Calculations on SnPd2SbBi2 in Cm with PBEsol yield a lowest optical phonon at the zone centre (negative if imaginary) of 51.96 cm⁻¹.

With MACE-MPA-0 (machine-learned potential), we obtain for DyRbSe2 in R-3m a lowest optical phonon at the zone centre (negative if imaginary) of 60.11 cm⁻¹.

With LDA, we obtain for Ti2CrIr2NiIn2 in P-4m2 a lowest optical phonon at the zone centre (negative if imaginary) of 58.63 cm⁻¹.

Calculations on Ag7Cu in C2/m with EAM (force field) yield a lowest optical phonon at the zone centre (negative if imaginary) of 56.38 cm⁻¹.

With PBEsol, we obtain for SrCd2As2 in P-3m1 (uniaxial strain ε = -0.8% along [0001]) a lowest optical phonon at the zone centre (negative if imaginary) of 62.22 cm⁻¹.

Calculations on Na2PbSiSe4 in I-42m with PBEsol yield a lowest optical phonon at the zone centre (negative if imaginary) of 24.70 cm⁻¹, a mean electronic relative permittivity of 6.400, an onset of strong absorption (10 per μm) of 1.696 eV, a refractive index at 589 nm of 1.584, a refractive index at 193 nm of 2.083 and an extinction coefficient at 193 nm of 1.331.

With SevenNet-l3i5 (machine-learned potential), we obtain for Ni5AuIn2 in I4/mmm a lowest optical phonon at the zone centre (negative if imaginary) of 22.05 cm⁻¹.

Calculations on Ti4SnSiN2 in P-6m2 with PBEsol yield a lowest optical phonon at the zone centre (negative if imaginary) of 86.10 cm⁻¹.

With PET-MAD-S 1.6 (machine-learned potential), we obtain for Sr2Zn3GaSn4 in P-4m2 a lowest optical phonon at the zone centre (negative if imaginary) of 27.21 cm⁻¹.

Calculations on V5Co in Cmmm with MEAM (force field) yield a lowest optical phonon at the zone centre (negative if imaginary) of 118.0 cm⁻¹.

Calculations on WRu2Pt in Amm2 with PET-MAD-S 1.6 (machine-learned potential) yield a lowest optical phonon at the zone centre (negative if imaginary) of 101.2 cm⁻¹.

With r²SCAN, we obtain for MoIrCo3Ni3 in P-4m2 (remark: doubtful) a lowest optical phonon at the zone centre (negative if imaginary) of 127.8 cm⁻¹.

Calculations on Li2ReSe3 in R-3c with MACE-MPA-0 (machine-learned potential) yield a lowest optical phonon at the zone centre (negative if imaginary) of -47.58 cm⁻¹.

Calculations on Ti2Ni2Au in P4/mbm with EAM (force field) yield a lowest optical phonon at the zone centre (negative if imaginary) of 19.74 cm⁻¹.

Calculations on Rh5Pt in Cmmm with SevenNet-0 (machine-learned potential) yield a lowest optical phonon at the zone centre (negative if imaginary) of 83.49 cm⁻¹.

With MACE-MPA-0 (machine-learned potential), we obtain for LaPt2Zn2 in P4/mmm a lowest optical phonon at the zone centre (negative if imaginary) of 66.68 cm⁻¹.